r²SCAN gives Pd6TlSb (space group P4/mmm) a density of states within about 0.2 eV of the Fermi level of 0.347 states/eV per atom.
r²SCAN predicts that PtPd3Ni4 (space group I4/mmm) (+3% biaxial strain in the (001) plane, other dimensions held) has a density of states within about 0.2 eV of the Fermi level of 1.232 states/eV per atom, a spin polarisation near the Fermi level of -77.72 % and a largest spin moment on one atom of 0.946 μB.
HSE06 gives BaRu2SiP (space group I4mm) (-1% uniaxial strain along [001]) a density of states within about 0.2 eV of the Fermi level of 0.313 states/eV per atom, an energy relative to the unstrained cell of 0.462 meV/atom and a uniaxial stress, positive in tension of -0.714 GPa.
GGA-PBEsol gives cubic LiPd$_2$ (space group No. 227) a density of states within about 0.2 eV of the Fermi level of 0.458 states/eV per atom, a shear modulus (Hill average) of 53.51 GPa, a Young's modulus (Hill average) of 137.8 GPa, an elastic constant C11 of 157.0 GPa, an elastic constant C12 of 84.07 GPa and an elastic constant C44 of 69.20 GPa.